{"formula": "monoclinic Zr2TiSe6", "sg": "No. 12", "case": "freestanding sheet, 1 layer", "xc": "r2SCAN+D3(BJ)", "IP [eV]": 5.75}